First-principles data

- BrTeY in Cmcm: TASK computed energy difference ΔE_g between the smallest direct and fundamental band gaps in TASK 0.40 eV
- Al2O7Rh2Zn in P63mc: TASK computed energy difference ΔE_g between the smallest direct and fundamental band gaps in TASK 0.24 eV